First-principles data

Calculations on 3C-SiC (space group F-43m) with GFN1-xTB (tight binding) yield a theoretical E$_g$ (direct) of 3.830 eV. In experiments on it, the smallest direct gap is 6.0 eV (cubic, 300 K).
With GW (G0W0@PBE), we obtain for half-Heusler TiPtSn (space group F$\bar{4}$3m, #216) a theoretical E$_g$ (direct) of 1.874 eV.